r2SCAN run on monoclinic ZrNbNO3 in P21 (remark: doubtful) finished: electron effective mass m* = 2.26 mₑ
N12 run on orthorhombic Cu2ZnSiS2Te2 in Fmm2 finished: electron effective mass m* = 0.31 mₑ